First-principles data

Br1 Cd1 Sb1 in No. 11 by rVV10 => bulk modulus 24 GPa
O8 P2 Sr1 Ta1 in No. 12 by PBEsol => bulk modulus 69 GPa